Simulation summary

[r²SCAN] BiSbO₃ [Pna2₁], uniaxially strained by -3% along [100]: longest center-to-vertex distance in the Sb coordination polyhedron = 2.027 angstrom, average strain perpendicular to the loading direction = 0.864 %
[r²SCAN] Au₂InSb [Pm], uniaxially strained by +1.5% along [010]: longest center-to-vertex distance in the Sb coordination polyhedron = 2.904 angstrom, average strain perpendicular to the loading direction = -0.611 %
[r2SCAN+D3(BJ)] antimony sulfide [P2₁/c], +0.8% (010) biaxial strain: longest center-to-vertex distance in the Sb coordination polyhedron = 2.523 angstrom, lattice strain Δd/d0 of the (010) planes = -0.444 %
[HSE] Al₂Ga₂As₃Sb [C2], -1% (001) biaxial strain: longest center-to-vertex distance in the Sb coordination polyhedron = 2.622 angstrom, lattice strain Δd/d0 of the (001) planes = 0.724 %
[r²SCAN] GaIn₃As₃Sb [Pm], uniaxially strained by -1.5% along [001]: longest center-to-vertex distance in the Sb coordination polyhedron = 2.773 angstrom, average strain perpendicular to the loading direction = 0.417 %
[r²SCAN] AlIn₃As₂Sb₂ [Pmm2], uniaxially strained by +1% along [010]: longest center-to-vertex distance in the Sb coordination polyhedron = 2.799 angstrom, average strain perpendicular to the loading direction = -0.273 %
[r²SCAN] Al₃Ga₅Sb₄As₄ [Amm2], uniaxially strained by +3% along [100]: longest center-to-vertex distance in the Sb coordination polyhedron = 2.653 angstrom, average strain perpendicular to the loading direction = -0.690 %
[HSE] CdCaSrAsSb [Cmc2₁], uniaxially strained by +1% along [100]: longest center-to-vertex distance in the Sb coordination polyhedron = 3.404 angstrom, average strain perpendicular to the loading direction = -0.328 %
[r²SCAN] AlInPSb [Pmm2]: longest center-to-vertex distance in the Sb coordination polyhedron = 2.769 angstrom
[r²SCAN] Sc₄AsSb₂Bi [P2/m], -3.6% (001) biaxial strain: longest center-to-vertex distance in the Sb coordination polyhedron = 2.966 angstrom, lattice strain Δd/d0 of the (001) planes = 3.379 %
[r2SCAN+D3(BJ)] Sb₄Se₃ [Pnma]: longest center-to-vertex distance in the Sb coordination polyhedron = 2.881 angstrom